Q: What does r2SCAN shifted to the HSE06 gap give for TiPu3Rb2O12 (space group R-3m)?
A: The long-wavelength limit of the optical refractive index n_∞ is 2.29, the clamped-ion dielectric permittivity ε(∞) is 5.24, the RI at 589 nm is 2.62, the zero-frequency electronic birefringence Δn(0) is 0.156, the optical birefringence at 589 nm is 0.477 and the direct absorption onset at α = 1 μm⁻¹ is 2.27 eV.